Crystal & System & Method & Breaking Rh-C bond distance at the TS [Å] & Forming C-O bond distance at the TS [Å] & Imaginary frequency of the transition state (magnitude, rigid slab) [cm-1] & net Bader charge on the adsorbate in the activated complex [e] & ZPE difference between transition state and initial state [eV] \\
\hline
reaction RhCp(CO)2* + O* → RhCp(CO)* + CO2* on Rh(111) precovered with 10.2 O per nm² & 1.57 nm² cell & rev-vdW-DF2 & 2.12 & 1.93 & 304 & -0.25 & -0.03 \\